According to DFT (r2SCAN), Cd substituting for In (site 1 of 3) in In3GaP2Sb2 (Pm) (1 in 12) has a cell length a of 7.439 angstrom, a cell length b of 4.284 angstrom, a c-axis length of 7.614 angstrom, a mean dopant-site bond length (CN = 4) of 2.675 angstrom and a change in cell volume per atom of -0.784 %.
According to DFT (PBEsol), Y3Si2 (P4/mbm, tetragonal) has a cell length a of 7.429 angstrom and a c-axis length of 4.161 angstrom.
At the DFT (PBEsol) level, Fe5Co6Ga (Immm, orthorhombic) shows a cell length a of 3.971 angstrom, a cell length b of 5.620 angstrom, a c-axis length of 11.92 angstrom, a crystal density of 8.771 g/cm3, an average nearest-neighbor distance of 2.414 angstrom and a minimum interatomic distance of 2.405 angstrom.
According to DFT (r2SCAN), magnesium incorporated on the tantalum sublattice in trirutile Ta2VO6 (1 in 8) (remark: not the ground state) has a cell length a of 4.707 angstrom, a c-axis length of 9.158 angstrom, a mean dopant-site bond length (CN = 6) of 2.086 angstrom and a change in cell volume per atom of -2.195 %.
According to r2SCAN+rVV10, Bi substituting for V in VS2 (P63mc) (1 in 8) has a cell length a of 3.378 angstrom, a c-axis length of 11.53 angstrom, a mean dopant-site bond length (CN = 6) of 2.591 angstrom and a change in cell volume per atom of 10.05 %.
At the DFT (r2SCAN) level, mercury incorporated on the thallium sublattice (site 1 of 2) in RbTl2InBr4 (P2/m, monoclinic) (1 in 8) shows a cell length a of 8.151 angstrom, a cell length b of 4.870 angstrom, a c-axis length of 8.157 angstrom, a mean dopant-site bond length (CN = 6) of 3.817 angstrom and a change in cell volume per atom of -0.447 %.
At the DFT (r2SCAN) level, Ag substituting for Au in CsAuTe2Se (C2/c) (1 in 6) shows a cell length a of 6.947 angstrom, a cell length b of 13.59 angstrom, a c-axis length of 8.325 angstrom, a mean dopant-site bond length (CN = 2) of 2.673 angstrom and a change in cell volume per atom of -0.090 %.
At the DFT (r2SCAN) level, scandium incorporated on the titanium sublattice in baddeleyite-type titanium dioxide (P21/c, monoclinic) (1 in 8) shows a cell length a of 4.854 angstrom, a cell length b of 4.896 angstrom, a c-axis length of 5.050 angstrom, a mean dopant-site bond length (CN = 7) of 2.120 angstrom and a change in cell volume per atom of 1.794 %.